According to HISS, the (001) magnesium orthogermanate surface (Fddd) (film thickness 13.5 Å) has a theoretical band-gap energy of 5.60 eV. As measured, Mg2GeO4 (spinel, Fd-3m) has an optical gap of 5.1 eV (film, spectroscopic ellipsometry).
At the MACE-MPA-0 (machine-learned potential) level, samarium(III) sulfide (Pnma) shows a cell volume per atom of 23.1 Å³ per atom.
According to HSE06+D3(BJ), a neutral Hf vacancy (site 2 of 3) in Hf3Se2Te4 (P3m1) (36-atom cell) has a density of electronic states g(E) within roughly 0.4 eV on either side of the Fermi level of 0.205 states/eV per atom.
According to r²SCAN, Y substituting for Nb (YNb) (6-fold site) in Nb₃B₂ (P4/mbm) (1/18 substitution) has a density of electronic states g(E) within roughly 0.4 eV on either side of the Fermi level of 0.360 states/eV per atom.
According to HSE, Sr substituting for La (SrLa) in RuLa₂NaO₆ (P2₁/c) (1/8 substitution) (remark: not the ground state; doubtful) has a theoretical widest band gap in the vicinity of the Fermi level of 1.053 eV.
According to MACE-MPA-0 (machine-learned potential), N substituting for O in UO2 (Fm-3m) (1 in 16) has a substitution energy E_sub of 2.64 eV.
At the GGA-PBEsol level, a neutral Al vacancy (VAl) (8-fold site) in Al₃Rh₂Ni (P3̄m1) (36 atoms/cell) shows a density of electronic states g(E) within roughly 0.4 eV on either side of the Fermi level of 0.493 states/eV per atom.
At the HSE12 level, the (100) Pb₂AgClBr₄ surface (C2/m) (film thickness 17.8 Å) shows a theoretical minimum direct band gap of 3.503 eV.
According to r²SCAN, Cu₄Pd₈Y (C2/m) has a unit-cell parameter a of 10.13 Å, a unit cell dimension b of 8.838 Å and a c-axis lattice parameter of 4.950 Å.
At the PET-MAD-S 1.6 (machine-learned potential) level, Sc₂ZnSe₄ (Fd3̄m) shows a cell volume per atom of 23.8 Å³ per atom.
At the HSE level, Co3PdNi2 (P3m1) shows a theoretical band-gap energy of 0.00 eV.
At the r²SCAN level, InZnAuBa (R3m) shows a density of electronic states g(E) within roughly 0.4 eV on either side of the Fermi level of 0.624 states/eV per atom.
At the B1WC level, AlCaAsO (P6₃mc) shows a theoretical widest band gap in the vicinity of the Fermi level of 2.951 eV and a theoretical HOMO-LUMO gap of 2.951 eV.
According to rVV10, ordered Sr₀.₅Ca₁.₅SCl₂ (Pm) has a cell volume per atom of 26.7 Å³ per atom.
According to OFR2, Au substituting for Pd (site 1 of 3) in Sr2Pd4ZnP3 (C222) (1 in 12) has a density of electronic states g(E) within roughly 0.4 eV on either side of the Fermi level of 0.464 states/eV per atom.
At the MACE-MPA-0 (machine-learned potential) level, a neutral native N interstitial (Nᵢ) in ordered In₀.₆Ga₀.₄N (R3m) (30-atom cell, μ_i = μ_i(pure element)) shows a ΔE_f of 2.24 eV.
At the HSE level, Mo substituting for Mg (MoMg) in calcium titanate-type magnesium aluminate (1/6 substitution) shows a theoretical widest band gap in the vicinity of the Fermi level of 2.833 eV, a theoretical HOMO-LUMO gap of 2.703 eV, a net spin magnetic moment per cell of 4 μB and a maximum local spin moment of 2.448 μB.
According to GGA-PBEsol, Ag₃CuAc₄O₄SeS₃ (Cm) has an effective mass of electrons of 0.23 m₀.
At the r²SCAN level, a (110)-oriented film of AlGaGe (thickness ≈ 11 Å, indices referred to the ordered cell, In substituted for the outermost Al) shows a density of electronic states g(E) within roughly 0.2 eV on either side of the Fermi level of 0.392 states/eV per atom.
At the HSE level, the (110) surface of YAg2In (Fm-3m) (9.7 Å film) shows a workfunction of 3.84 eV.
According to GGA-PBEsol, a neutral C vacancy (next to 3 Hf and 3 Ta) in Hf2Ta3VC6 (C2/m) (36-atom cell) has a density of electronic states g(E) within roughly 0.4 eV on either side of the Fermi level of 0.324 states/eV per atom.
At the PBEsol+SOC level, Sn₄MnTe₅ (I4) (remark: not the ground state) shows a maximum local spin moment of 4.229 μB and a largest absolute orbital contribution to an atom's magnetic moment of 0.032 μB.
According to r2SCAN+rVV10, the (101) CoTi₄Ge₃ surface (I4/mcm) (film thickness 11.0 Å) has a density of electronic states g(E) within roughly 0.2 eV on either side of the Fermi level of 0.876 states/eV per atom.
According to GGA-PBEsol, the (100) PtCo₂Mo surface (I4̄m2) (film thickness 3.7 Å) (remark: doubtful: this method may have relaxed the cell to another structure than the given one) has a density of electronic states g(E) within roughly 0.2 eV on either side of the Fermi level of 1.300 states/eV per atom, a spin polarization P close to the Fermi level of -30.15 % and a maximum local spin moment of 1.340 μB.